DFT results

Q: What does r2SCAN+rVV10 give for tetragonal BaTiO$_3$(100) on cubic PbS(110)?
A: The work of separation per unit area is 0.888 J/m^2, the shortest interatomic distance across the interface is 2.49 angstrom and the interfacial dipole shift is 0.303 eV.

Q: What does r2SCAN+rVV10 give for F-43m HfPdSn(100) on Pca21 PtGeSe(010)?
A: The work of separation per unit area is 2.17 J/m^2, the shortest interatomic distance across the interface is 2.65 angstrom and the interfacial dipole shift is -1.33 eV.